DFT results

(0001)-oriented alpha-quartz SiO2 substrate with 9.7 geminal surface hydroxyls per nm², ordered monolayer of the silanetriol C11H26O3Si (O-H* + R-Si(OH)3 → O-Si(OH)2R* + H2O, R = undecyl) by BEEF-vdW on rev-vdW-DF2 geometries (remark: not checked against measurements; the silanes aren't cross-linked; a small difference, which magnifies errors; at one density or more, includes a rearrangement of the surface) → differential reaction energy per molecule from 3.25 to 4.87 molecules/nm² (negative = favorable) -0.1 eV
bare m-HfO2(001) surface, ordered monolayer of the phosphonic acid C10H6F17O3P (R-PO(OH)2 → RPO3H* + H*, R = 1H,1H,2H,2H-perfluorodecyl, H* on a surface anion) by rev-vdW-DF2 (remark: not checked against measurements; a small difference, which magnifies errors; at one density or more, protons moved, so the layer isn't quite the equation's product; at one density or more, includes a rearrangement of the surface; at one density or more, the reference surface relaxed to a lower form) → differential reaction energy per molecule from 1.90 to 2.53 molecules/nm² (negative = favorable) -3.5 eV
amorphous Al2O3 with 7.2 OH/nm², inhibitor layer of benzoic acid (bound by PhCOOH + OH* → C7H5O2* + H2O), simulation cell cross-section 1.11 nm² by rev-vdW-DF2//r²SCAN+rVV10 (remark: r2SCAN+rVV10 missed its lab check on layers' densities and losses; one patch of a glass that a learned potential made; the slab has a lower form) → ΔE per molecule added, θ = 0 → 0.9 nm⁻² -0.75 eV, ΔE per molecule added, θ = 0.9 → 1.8 nm⁻² -0.92 eV, ΔE per molecule added, θ = 1.8 → 2.7 nm⁻² -0.40 eV, ΔE per molecule added, θ = 2.7 → 3.6 nm⁻² -0.37 eV, ΔE per molecule added, θ = 3.6 → 4.5 nm⁻² -0.42 eV, ΔE per molecule added, θ = 4.5 → 5.4 nm⁻² 1.16 eV
bare W(110), ordered monolayer of the phosphonic acid C4H11O3P (R-PO(OH)2 → RPO3H* + ½ H2, R = butyl) by r²SCAN+rVV10 on rev-vdW-DF2 geometries (remark: not checked against measurements; a small difference, which magnifies errors) → differential reaction energy per molecule from 3.54 to 4.04 molecules/nm² (negative = favorable) -3.6 eV, differential reaction energy per molecule from 4.04 to 4.72 molecules/nm² (negative = favorable) -4.1 eV